Calculated properties

| formula | space group | system | method | remark | result |
|---|---|---|---|---|---|
| the reaction SiCH2CHCH2* → CH2CHCH2* + Si* on Si-terminated MnP-type RhSi(011) (axes b < a < c) | - | - | harmonic transition-state theory on rev-vdW-DF2 | this method missed its lab check on barriers; no saddle was found on the path | 200 °C forward rate constant, log10(k/s⁻¹) 10.8; 300 °C forward rate constant, log10(k/s⁻¹) 11.4; 400 °C forward rate constant, log10(k/s⁻¹) 11.9; log₁₀(k_−1/s⁻¹), reverse step, per site with θ = 1 for each reacting adsorbate, T = 300 °C 11.2 |
| amorphous InGaZnO4 of low density (4.75 g/cm³) | - | Zn atom (bonded to 4 O; 3.81 Å from the defect) at interstitial H (charge +1; as a hydroxyl; nearest metals Zn at 2.3 Å, Zn at 2.4 Å, In at 2.6 Å, Zn at 2.7 Å and Ga at 2.9 Å) | r²SCAN | such values missed their lab check; a learned potential made the glass; the sign means little, as η is near 1 | zinc-67 quadrupolar coupling C_Q 27.2 MHz; EFG asymmetry parameter η 0.95 |
| pristine Mo(110) | - | MoO2Cl2 adsorbed on a full inhibitor layer of methoxytrimethylsilane (bound by SiMe3(OMe) → SiC4H11O* + ½ H2; 2.6 per nm²), supercell area 1.54 nm², p_gas = 10 Pa | transition-state theory on rev-vdW-DF2//r2SCAN+rVV10 | not checked against measurements; with estimated vibrations | common logarithm of the fraction of sites occupied by the intact molecule at equilibrium at 400 °C, disregarding reactions 0.0 |
| monoclinic zirconium dioxide | P21/c | Ti(Zr) defect, charge +2, spin 1, about C1 symmetry, nucleus: Ti with 7 O at 1.89 to 2.17 Å, part of the defect, 2.11 Å from the atom with the most spin | r2SCAN on HSE06 geometries | a lower, rearranged state exists | net spin within the atom's Voronoi cell -0.057 electrons |